| formula | case | theory | remark | result |
|---|---|---|---|---|
| F-terminated m-HfO<sub>2</sub>(-111) (18.3 F nm⁻²) | etch step *HfF5 + HCl(g) → *HfF5-Cl + H (on 1 F) (HCl splitting its H-Cl bond), 1.31 nm² slab cell | HSE06-D3(BJ)//r²SCAN+rVV10 | not checked against measurements; other bonds change too; the product isn't quite the equation's; the surface is metastable, as it has a lower form | energy barrier for the back reaction 0.65 eV |
| otherwise Cl-passivated Ge(001)-2×1 surface | reaction BH3(g) → BH2* + H* (dissociative adsorption) at the two atoms of one dimer (bare Ge and bare Ge), in-plane supercell area 2.56 nm² | RPBE//r²SCAN+rVV10 | r2SCAN+rVV10 missed its lab check on barriers; other bonds change too | activation energy for the back reaction 0.34 eV |
| bare bixbyite In2O3(111) | reaction Hf(NMe2)4 → Hf(NMe2)3* + NMe2* (dissociative adsorption), in-plane supercell area 1.78 nm² | rev-vdW-DF2//r²SCAN+rVV10 | r2SCAN+rVV10 missed its lab check on barriers; a higher saddle may lie on the way; charge probably enters the slab's conduction band, so it's sensitive to the k-mesh and method; the saddle covers only a later part of the step | activation energy for the back reaction 0.95 eV |
| YF<sub>3</sub> (010) surface | ligand transfer F* + SiCl2(CH3)2 → Cl* + SiFCl(CH3)2, which hands Cl to a top Y atom (originally bonded to 8 F), 1.66 nm² slab cell | HSE06-D3(BJ)//r²SCAN+rVV10 | r2SCAN+rVV10 missed its lab check on barriers; a higher saddle may lie on the way; the saddle covers only a later part of the step; the saddle covers only part of the step | barrier for the reverse step, starting from the adsorbed products 0.99 eV |